DFT results

According to LC-ωPBE-D3(BJ)/SMD//B3LYP-D4, aqueous-phase scission of the silicon–oxygen bond in Si(OSiH₃)₂(OH)-OH (a molecular model for SiO₂) by HF (3 further explicit waters, etchant at 1 mol/L, associative path) (remark: this method missed its lab check) has a Gibbs free energy of association of the separated reactants into the reactant complex at 25 °C of 17.8 kJ mol⁻¹, a ΔG‡(TS1) vs. separated reactants (Si–F formation + H transfer, 25 °C) of 57.1 kJ mol⁻¹, a Gibbs free energy of the first intermediate (adduct) relative to the separated reactants at 25 °C of 47.2 kJ mol⁻¹, a relative Gibbs energy of TS2 (2 H transfers, 25 °C, separated reactants = 0) of 55.3 kJ mol⁻¹, a Gibbs free energy change from the separated reactants to the second intermediate, an adduct, at 25 °C of 26.5 kJ mol⁻¹ and a Gibbs free energy of TS3 (Si-O bond cleavage) relative to the separated reactants at 25 °C of 40.8 kJ mol⁻¹. At the LC-ωPBE-D3(BJ)/SMD//B3LYP-D4 level, the aqueous cleavage of the Si-F bond of Si(OSiH3)3-F (a cluster model of fluorinated SiO2) by NH3 (3 further explicit waters, etchant at 1 mol/L, associative path) (remark: this method missed its lab check) shows a Gibbs free energy of association of the separated reactants into the reactant complex at 25 °C of 36.1 kJ mol⁻¹, a first transition-state free energy referenced to the reactants at infinite separation (silicon–nitrogen bond formation, 25 °C) of 58.2 kJ mol⁻¹, a G(adduct intermediate) − G(separated reactants) at 25 °C of 26.7 kJ mol⁻¹, a Gibbs free energy of TS2 (Si–F bond cleavage) relative to the separated reactants at 25 °C of 89.2 kJ mol⁻¹ and a relative free energy of the product complex (PC) at 25 °C, with the sum of the isolated reactants set to zero of 60.1 kJ mol⁻¹. According to ωB97M-V/SMD//B3LYP-D4, the aqueous cleavage of the Si-N bond of Si(NH2)2F-NHSiH3 (a cluster model of silicon nitride) by HO2⁻ (keeping its O-O bond) (3 further explicit waters, etchant at 1 mol/L, associative path) (remark: this method missed its lab check) has a Gibbs free energy of association of the separated reactants into the reactant complex at 25 °C of 13.2 kJ mol⁻¹, a first transition-state free energy referenced to the reactants at infinite separation (silicon–oxygen bond formation, 25 °C) of 30.3 kJ mol⁻¹, a Gibbs free energy of the first intermediate (adduct) relative to the separated reactants at 25 °C of -9.8 kJ mol⁻¹, a Gibbs free energy change from the separated reactants to the second intermediate, an adduct, at 25 °C of 29.5 kJ mol⁻¹, a Gibbs free energy of TS3 (Si-N bond cleavage) relative to the separated reactants at 25 °C of 36.1 kJ mol⁻¹ and a relative free energy of the product complex (PC) at 25 °C, with the sum of the isolated reactants set to zero of -28.2 kJ mol⁻¹. According to r2SCAN-D4/SMD//B3LYP-D4, aqueous-phase rupture of the Si–O linkage in SiF₃-OGe(OH)₃, a cluster mimicking the oxide on SiGe, by the HF₂⁻ anion (3 further explicit waters, etchant at 1 mol/L, associative path) (remark: this method missed its lab check) has a Gibbs free energy of association of the separated reactants into the reactant complex at 25 °C of -3.7 kJ mol⁻¹, a Gibbs free energy of the first intermediate (adduct) relative to the separated reactants at 25 °C of -41.8 kJ mol⁻¹, a Gibbs free energy change from the free reactants to the second transition state (formation of the Si–F bond and 4 hydrogen transfers) at 25 °C of -15.6 kJ mol⁻¹, a Gibbs free energy change from the separated reactants to the second intermediate, an adduct, at 25 °C of -56.1 kJ mol⁻¹, a Gibbs free energy of TS3 (Si-O bond cleavage) relative to the separated reactants at 25 °C of -35.0 kJ mol⁻¹ and a relative free energy of the product complex (PC) at 25 °C, with the sum of the isolated reactants set to zero of -60.0 kJ mol⁻¹. At the r2SCAN-D4/SMD//B3LYP-D4 level, the aqueous cleavage of the Si-C bond of Si(OH)3-C≡CH (a cluster model of a low-k film, as made or after a plasma) by F⁻ (3 further explicit waters, etchant at 1 mol/L, associative path) (remark: this method missed its lab check) shows a Gibbs free energy of association of the separated reactants into the reactant complex at 25 °C of -0.1 kJ mol⁻¹, a first transition-state free energy referenced to the reactants at infinite separation (silicon–fluorine bond formation, 25 °C) of 27.1 kJ mol⁻¹, a Gibbs free energy of the first intermediate (adduct) relative to the separated reactants at 25 °C of 14.2 kJ mol⁻¹, a Gibbs energy of the second transition state relative to the separated reactants (Si-C breaks, 25 °C) of 47.1 kJ/mol, a second-intermediate free energy referenced to the free reactants (bond broken, entering group bonded to the centre, 25 °C) of 14.3 kJ mol⁻¹ and a free energy of the third transition state (2 hydrogen transfers) relative to the isolated reactants at 25 °C of 20.0 kJ mol⁻¹. At the r2SCAN-D4/SMD//B3LYP-D4 level, the rupture of the Ge–H bond in Ge(GeH₃)₂F-H (a cluster representing germanium) on reaction with OH⁻ in aqueous medium (3 further explicit waters, etchant at 1 mol/L, associative path) (remark: this method missed its lab check) shows a Gibbs free energy of association of the separated reactants into the reactant complex at 25 °C of 31.5 kJ mol⁻¹, a Gibbs energy change at 25 °C on going from the separated reactants to transition state 1 (Ge-O formation accompanied by 2 H transfers) of 30.9 kJ mol⁻¹, a Gibbs free energy of the first intermediate (adduct) relative to the separated reactants at 25 °C of -3.1 kJ mol⁻¹, a second-intermediate free energy referenced to the free reactants (bond broken, entering group bonded to the centre, 25 °C) of 77.6 kJ mol⁻¹, a Gibbs free energy of TS3 (H transfer) relative to the separated reactants at 25 °C of 73.2 kJ mol⁻¹ and a relative free energy of the product complex (PC) at 25 °C, with the sum of the isolated reactants set to zero of -27.9 kJ mol⁻¹. According to PBE0-D3(BJ)/SMD//B3LYP-D4, the aqueous etch step in which HF cleaves the Si-O bond of Si(OH)₂-O in the ring cluster Si(OH)₂O(SiH₂O) used to model strained SiO₂ (3 further explicit waters, etchant at 1 mol/L, associative path) (remark: this method missed its lab check) has a Gibbs free energy of association of the separated reactants into the reactant complex at 25 °C of 12.4 kJ mol⁻¹, a first transition-state free energy referenced to the reactants at infinite separation (silicon–fluorine bond formation, 25 °C) of 31.1 kJ mol⁻¹, a G(adduct intermediate) − G(separated reactants) at 25 °C of -19.1 kJ mol⁻¹ and a relative free energy of the product complex (PC) at 25 °C, with the sum of the isolated reactants set to zero of -101.6 kJ mol⁻¹. According to r2SCAN-D4/SMD//B3LYP-D4, aqueous-phase scission of the germanium–silicon bond in GeH₂(SiH₃)-SiH₃ (a molecular model for SiGe) by HF (3 further explicit waters, etchant at 1 mol/L, direct path with no adduct) (remark: this method missed its lab check) has a Gibbs free energy of association of the separated reactants into the reactant complex at 25 °C of 29.8 kJ mol⁻¹, a Gibbs energy of the transition state relative to the separated reactants (Ge-F forms, Ge-O forms, Ge-Si breaks and H transfer, 25 °C) of 169.3 kJ/mol and a relative free energy of the product complex (PC) at 25 °C, with the sum of the isolated reactants set to zero of 30.3 kJ mol⁻¹. At the LC-ωPBE-D3(BJ)/SMD//B3LYP-D4 level, Si–Si oxidation in Si(SiH₃)F₂–SiH₃ (Si cluster model) by CH3COOOH(aq) (3 further explicit waters, etchant at 1 mol/L, multistep oxidation) (remark: this method missed its lab check) shows a Gibbs free energy of association of the separated reactants into the reactant complex at 25 °C of 26.3 kJ mol⁻¹, a ΔG‡(TS1) vs. separated reactants (Si–O formation + H transfer, 25 °C) of 34.7 kJ mol⁻¹, a G(adduct intermediate) − G(separated reactants) at 25 °C of 32.5 kJ mol⁻¹, a G(TS2) − G(separated reactants) at 25 °C (TS2: Si–O formation, Si–Si and O–O cleavage) of 74.0 kJ mol⁻¹ and a relative free energy of the product complex (PC) at 25 °C, with the sum of the isolated reactants set to zero of -525.6 kJ mol⁻¹. At the ωB97M-V/SMD//B3LYP-D4 level, HF-assisted hydrolysis of the Ge–Si bond in the SiGe cluster model GeH₂(SiH₃)-SiH₃ in aqueous solution (3 further explicit waters, etchant at 1 mol/L, direct path with no adduct) (remark: this method missed its lab check) shows a Gibbs free energy of association of the separated reactants into the reactant complex at 25 °C of 30.1 kJ mol⁻¹, a Gibbs energy of the transition state relative to the separated reactants (Si-F forms, Ge-O forms, Ge-Si breaks and H transfer, 25 °C) of 182.9 kJ/mol and a relative free energy of the product complex (PC) at 25 °C, with the sum of the isolated reactants set to zero of 30.3 kJ mol⁻¹. According to ωB97M-V/SMD//B3LYP-D4, SiO₂ etching by aqueous HF₂⁻ plus NH₄⁺ (cluster Si(OH)₃-OSiH₃, Si-O bond broken) (3 further explicit waters, etchant at 1 mol/L, its parts already together, associative path) (remark: this method missed its lab check) has a Gibbs free energy of association of the separated reactants into the reactant complex at 25 °C of 10.3 kJ mol⁻¹, a first transition-state free energy referenced to the reactants at infinite separation (silicon–fluorine bond formation, 25 °C) of 49.9 kJ mol⁻¹, a Gibbs free energy of the first intermediate (adduct) relative to the separated reactants at 25 °C of 34.5 kJ mol⁻¹, a Gibbs free energy change from the separated reactants to the second intermediate, an adduct, at 25 °C of 35.3 kJ mol⁻¹, a Gibbs free energy of TS3 (Si-O bond cleavage) relative to the separated reactants at 25 °C of 40.4 kJ mol⁻¹ and a relative free energy of the product complex (PC) at 25 °C, with the sum of the isolated reactants set to zero of 14.0 kJ mol⁻¹. According to LC-ωPBE-D3(BJ)/SMD//B3LYP-D4, the attack by water, facilitated by aqueous H₂PO₄⁻, that cleaves the Si–N linkage of a Si(NH₂)₃-NHSiH₃ cluster representing silicon nitride (3 further explicit waters, etchant at 1 mol/L, associative path) (remark: this method missed its lab check) has a Gibbs free energy of association of the separated reactants into the reactant complex at 25 °C of 5.7 kJ mol⁻¹, a first transition-state free energy referenced to the reactants at infinite separation (silicon–oxygen bond formation, 25 °C) of 28.3 kJ mol⁻¹, a Gibbs free energy of the first intermediate (adduct) relative to the separated reactants at 25 °C of 0.2 kJ mol⁻¹, a ΔG of TS2 vs. separated reactants (H transfer, 25 °C) of 1.6 kJ mol⁻¹, a Gibbs free energy change from the separated reactants to the second intermediate, an adduct, at 25 °C of -19.2 kJ mol⁻¹ and a Gibbs free energy of TS3 (H transfer) relative to the separated reactants at 25 °C of -10.2 kJ mol⁻¹.